Calculated properties

According to PBEsol+U, the (10-10) surface of CsVI3 in P63/mmc (6.9 Å film) (remark: not the ground state; doubtful: it includes the strain energy of another functional's geometry) has a specific surface energy of 0.07 J/m².
According to vdW-DF-cx, the (11-20) surface of Rh2Co3Ni in P3m1 (6.4 Å film) has a total magnetic moment per atom of 1.10 Bohr magnetons per atom.
At the r2SCAN+D3(BJ) level, an In(Hf) center (site 2 of 4) in Hf4SnS3Se7 in P3m1 (1 in every 12 substituted) (remark: doubtful) shows a total magnetic moment per cell of 0.239 μB and a highest spin magnetic moment among all atomic sites of 0.049 μB.
According to r2SCAN-L, Pt5Cu4 in I4/mmm (remark: doubtful: it includes the strain energy of another functional's geometry) has a heat of formation of -0.10 eV atom⁻¹.
At the HISS+SOC level, the GaAl2P3(0 1 0) surface in Cmc21 (10.0 Å thick layer) shows an electron affinity (EA) of 3.45 eV.
According to HISS, a F(O) center (site 2 of 3) in CsTaP2O8 in C2/m (1 in every 24 substituted) has a calculated widest DOS gap near the Fermi level EF of 5.070 eV, a calculated HOMO-LUMO gap of 0.234 eV, a total magnetic moment per cell of 1 μB and a highest spin magnetic moment among all atomic sites of 0.241 μB.
At the HSE06 level, the (010) surface of Sr5SnSe6 in C2/m (13.1 Å film) shows a calculated bandgap energy of 2.29 eV.
According to HSE06, an O(N) center (next to 4 Ti and 2 Zr) in ZrTi2MoN2 in P2/m (1 in every 8 substituted) has a density of states within about 0.4 eV of the Fermi energy of 0.342 states/eV per atom.
According to r2SCAN, CuAg3In4Te8 in R3m has a calculated bandgap energy of 0.00 eV.
According to PBEsol, the TbIr2Ge2(1 0 0) surface in P4/nmm (8.3 Å thick layer) has a specific surface energy of 1.55 J/m².
According to HSE06+D3(BJ), a Hf(Zr)^{×} center (site 2 of 2) in HfZr2TiS8 in Cm (24 atoms per supercell) has a calculated widest DOS gap near the Fermi level EF of 1.282 eV and a calculated HOMO-LUMO gap of 1.282 eV.
According to rVV10, a 2D sheet of Hf2PtS3Se3 in Cm (1 monolayer) has a calculated lowest direct band-gap energy E_dir of 0.966 eV.
According to HSE06, an Os(i)^{×} center in PbOsO3 in I41/amd (40-atom host supercell, chemical potentials taken from the elemental phases) (remark: doubtful: it includes the strain energy of another functional's geometry) has a formation energy of 4.03 eV.
At the rSCAN level, the (101) surface of BaPbCl4 in P4/mmm (16.3 Å film) shows an electron affinity (EA) of 3.67 eV.
According to r2SCAN+rVV10, the (010) surface of LiMnF4 in P21/c (9.3 Å film) has a VBM depth below vacuum of 7.25 eV.
According to r2SCAN, a Mn(Cu) center (site 2 of 2) in Y2Cu2Te in P-6m2 (x_Mn = 25%) has a density of states within about 0.4 eV of the Fermi energy of 0.568 states/eV per atom, an electron spin polarization in an energy window around EF of -8.63 % and a highest spin magnetic moment among all atomic sites of 3.690 μB.
According to r2SCAN+SOC, Sb substituting for Si (next to 8 Mo and 2 P) in Mo10Si5P in I422 (1 in 15) (remark: doubtful: it includes the strain energy of another functional's geometry) has a ΔE_sub of 3.52 eV.
According to MACE-MPA-0 (machine-learned potential), a neutral Ta vacancy (site 2 of 3) in Ta7Nb9 in Pm-3m (32-atom cell, Nb-rich) has a formation energy of 2.58 eV.
According to PBEsol, a Sn(Ga) center in V6PtGa in Pm-3 (1 in every 4 substituted) has a ΔE_sub of 0.72 eV.
According to r2SCAN, an O(i)^{×} center in In7GaP4As4 in Pmm2 (32 atoms per supercell) has a maximum host-atom displacement Δr_max of 0.536 Å.
At the r2SCAN level, Sc3HfC2Sb2 in P3m1 shows an atomic volume of 17.8 Å³/atom.
According to DD-RSH-CAM, a V(Sr)^{×} center (site 1 of 2) in Sr2GeO4 (strontium orthogermanate) in P21/m (28 atoms per supercell) has a calculated HOMO-LUMO gap of 4.138 eV, a total magnetic moment per cell of 2 μB and a highest spin magnetic moment among all atomic sites of 0.708 μB.
According to PBEsol, WMo2Co2 in I4mm has an aggregate shear-wave velocity VS of 2.930 km s⁻¹ and a ΘD (elastic) of 411.0 K.
At the r2SCAN+rVV10 level, Ti4TaNb3Ru8 in R-3m shows a density of states within about 0.4 eV of the Fermi energy of 1.076 states/eV per atom.